crystal & case & theory & remark & result \\
\hline
bare m-HfO$_2$(001) surface & ordered monolayer of the thiol C10H5F17S (R-SH → RS* + H*, R = 1H,1H,2H,2H-perfluorodecyl, H* on a surface anion), areal density 2.53 nm⁻², 2-molecule supercell & BEEF-vdW on rev-vdW-DF2 geometries & not checked against measurements & SAM formation energy per molecule vs the unfunctionalized surface and gas-phase precursor (negative if exothermic) -1.99 eV \\
amorphous InGaZnO4 & Ga atom (bonded to 4 O; 3.27 Å from the defect) at an O vacancy holding two H (charge 0; as two H on metals; the missing O was bonded to 1 In, 1 Ga and 1 Zn; nearest metals Ga at 1.8 Å, Zn at 2.2 Å, In at 2.3 Å, Zn at 2.8 Å and Ga at 3.6 Å) & r2SCAN meta-GGA & not checked against measurements; a learned potential made the glass; includes a lasting rearrangement of the glass; with the core hole its sign may differ & initial-state Ga 1s core-level binding energy shift relative to the Ga average in the defect-free film -0.36 eV; initial-state Ga 1s core-level binding energy shift relative to the same atom in the defect-free structure -0.10 eV \\
amorphous SiO$_2$ surface bearing 4.1 OH groups per nm² & reaction MoF6 → MoF5* + F* at a full inhibitor layer of trimethoxy(propyl)silane (bound by Si(nPr)(OMe)3 + H* → SiC5H13O2* + CH4O; 2.8 per nm²), 1.45 nm² surface unit cell & optB88-vdW//r²SCAN+rVV10 & not checked against measurements; an inhibitor lifts off the surface, over an unknown barrier; an unconfirmed saddle; includes a rearrangement of the surface; one patch of a glass that a learned potential made; the slab has a lower form & transition-state energy referenced to the reactants at infinite separation 1.22 eV; reaction barrier from the adsorbed state 1.60 eV \\
*SiN(CH$_3$)$_2$ → *N(CH$_3$)$_2$ + *Si over Mo(111) & - & harmonic transition-state theory on optB88-vdW//rev-vdW-DF2 & the same calculation in rev-vdW-DF2 missed its lab check on barriers & log10(k$_f$/s⁻¹) at 200 °C 10.1; log10(k$_f$/s⁻¹) at 300 °C 10.7; log10(k$_f$/s⁻¹) at 400 °C 11.1; 300 °C reverse rate constant per site at unit coverages, log10(k/s⁻¹) 6.6 \\